First-principles data

At the G0W0 from r2SCAN, before the exciton level, LaTaO2F4 (I4/m) shows a computed band gap by G0W0, before the exciton of 5.71 eV.

At the G0W0 from r2SCAN, before the exciton level, LiSi2N3 (Cmc2_1) shows a computed band gap by G0W0, before the exciton of 7.43 eV.

According to G0W0 from r2SCAN, before the exciton, Mg2OsH6 (Fm-3m) has a computed band gap by G0W0, before the exciton of 5.09 eV.

According to G0W0 from r2SCAN, before the exciton, Ca(OH)I (Pnma) has a computed band gap by G0W0, before the exciton of 6.14 eV.

At the G0W0 from r2SCAN, before the exciton level, indium arsenate (P2/c) shows a computed band gap by G0W0, before the exciton of 3.67 eV.

At the G0W0 from r2SCAN, before the exciton level, MgCdSiSe4 (I-4) shows a computed band gap by G0W0, before the exciton of 3.35 eV.